reaction of MoI4 gas with 4 BH3 gas to form solid molybdenum, 4 BH2I(g) and 2 H2(g) by CCSD(T) with measured sublimation enthalpies => reaction enthalpy at 298 K -2.55 eV
reaction Ni(acac)2(g) + 1/2 (CH3)3CNH2(g) → Ni(s) + 2 Hacac(g) + 3/4 C2H4(g) + 1/2 HCN(g), Hacac: acetylacetone (enol), acac: acetylacetonate by ωB97M(2) with measured sublimation enthalpies (remark: the same calculation in ωB97M-V missed its lab check) => reaction enthalpy at 298 K 1.89 eV